Simulation summary

Within r2SCAN+SOC, a (110)-oriented zinc-blende TaC surface (8.5 Å thick film) is found to have a DOS near EF (about ±0.2 eV) of 0.249 states/eV per atom.

Within DFT-PBEsol, a (110)-oriented Co surface [Fm-3m] (6.1 Å thick film) is found to have a DOS near EF (about ±0.2 eV) of 1.197 states/eV per atom, a degree of spin polarisation around EF of -74.79 % and a largest on-site spin moment of 1.818 Bohr magnetons.

Within DFT-PBE, a (100)-oriented PdPtSi2 surface [Pmn2_1] (3.5 Å thick film) is found to have a DOS near EF (about ±0.2 eV) of 0.637 states/eV per atom.

Within PW91, a (010)-oriented AlCo2Ir surface [Immm] (8.2 Å thick film) is found to have a DOS near EF (about ±0.2 eV) of 1.053 states/eV per atom, a degree of spin polarisation around EF of -47.58 % and a largest on-site spin moment of 1.666 Bohr magnetons.